[ωB97M-V/SMD//B3LYP-D4] HF-mediated water attack that cleaves the Si–O bond of Si(CH3)3-OSiH3 (a molecular model of a low-κ organosilicate) in aqueous solution, direct reaction in 1 M etchant without forming an adduct, 3 extra explicit solvent waters (remark: this method missed its lab check; the change with temperature is unreliable): largest free energy barrier at 80 °C measured from the reactants or any preceding minimum = 118.9 kJ/mol, base-10 logarithm of the per-bond Eyring rate in s⁻¹ at 80 °C and an etchant concentration of 1 mol L⁻¹ = -4.7
[ωB97M-V/SMD//B3LYP-D4] cleavage of the Si–C bond in Si(OH)3-CH2SiH3 (model cluster for SiC or SiCO) by aqueous F⁻, 1 M etchant, 2 more waters treated explicitly, associative channel (remark: this method missed its lab check; the change with temperature is unreliable): largest free energy barrier at 80 °C measured from the reactants or any preceding minimum = 126.8 kJ/mol, base-10 logarithm of the per-bond Eyring rate in s⁻¹ at 80 °C and an etchant concentration of 1 mol L⁻¹ = -5.9